Calculated properties

- quartz (silicon(IV) oxide) (P3221), Ga(Si)-C(O) pair, minimum-energy configuration at every charge state: HSE06 (remark: the pair may not be bound; not checked against measurements) transition level above valence band (-1/-2) 6.05 eV